Calculated properties

B guest atoms at the symmetric (11-22)[1-100] tilt boundary of hcp Ru, GB solute coverage = 1.06 atoms nm⁻² by RPBE (remark: the same calculation in r2SCAN missed its lab check) => ΔE_seg of the lowest-energy segregation site vs. the most stable bulk Ru site (negative = favourable) -1.41 eV